{"compound": "Ti at the fcc Cu Σ17(410)[001] symmetric tilt grain boundary", "system": "substituting for Cu 2.7 Å from the boundary plane, one solute atom per 0.79 nm²", "method": "r2SCAN", "remark": "this method missed its lab check", "energy change on moving the solute from a substitutional site in bulk Cu to the segregation site [eV]": -0.17}